First-principles data

Within ωB97M-V//ωB97X-D3(BJ), the gas-phase dissociation Mo(PhEt)(CO)2⁺ → Mo(CO)2⁺ + PhEt (PhEt: ethylbenzene) (remark: not checked against measurements; far from the other functionals) is found to have a D(0 K) of 3.23 eV.
Within ωB97M-V//ωB97X-D3(BJ), the gas-phase dissociation Si2H6⁺ → SiH3⁺ + SiH3 (remark: not checked against measurements) is found to have a D(0 K) of 1.68 eV.
the fragmentation of gaseous CHFClI⁺ to CHFI⁺ and a neutral Cl atom was studied in ωB97M-V//ωB97X-D3(BJ) (remark: not checked against measurements), where its D(0 K) equals 1.68 eV.
Within ωB97M-V//ωB97X-D3(BJ), the gas-phase dissociation GeCl(OEt)⁺ → Ge(OEt) + Cl⁺ (remark: not checked against measurements) is found to have a D(0 K) of 7.76 eV.
the gas-phase dissociation MoCl4(NMe2)⁻ → MoCl3(NMe2)⁻ + Cl was studied in ωB97M-V//ωB97X-D3(BJ) (remark: not checked against measurements; far from the other functionals), where its D(0 K) equals 3.66 eV.
the gas-phase dissociation GeO(OH)2⁺ → GeO(OH) + OH⁺ was studied in ωB97M-V//ωB97X-D3(BJ) (remark: not checked against measurements), where its D(0 K) equals 6.63 eV.
Within ωB97M-V//ωB97X-D3(BJ), the gas-phase dissociation NbOBr3⁺ → NbBr3⁺ + O (remark: not checked against measurements) is found to have a D(0 K) of 4.50 eV.
Within ωB97M-V//ωB97X-D3(BJ), the gas-phase dissociation CoCl2(SMe2)⁻ → CoCl2⁻ + Me2S (remark: not checked against measurements) is found to have a D(0 K) of 0.20 eV.